First-principles data

With DFT-HSE06, we obtain for the Sn$_{Ga}$ defect in indium gallium zinc oxide (ZnInGaO$_4$) (R3m, rhombohedral) a d$_{min}$(Sn–O), q = +1 of 1.98 angstrom and an off-center distance of the Sn dopant, charge state +1 of 0.01 angstrom. With DD-RSH-CAM, we obtain for the Sn$_{Hf}$ defect in zircon-type hafnium silicate (remark: this charge state isn't settled) a d$_{min}$(Sn–O), q = +2 of 2.00 angstrom, an off-center distance of the Sn dopant, charge state +2 of 0.28 angstrom, a d$_{min}$(Sn–O), q = +1 of 2.03 angstrom, an off-center distance of the Sn dopant, charge state +1 of 0.19 angstrom, a d$_{min}$(Sn–O), q = 0 of 2.10 angstrom and an off-center distance of the Sn dopant, charge state 0 of 0.00 angstrom.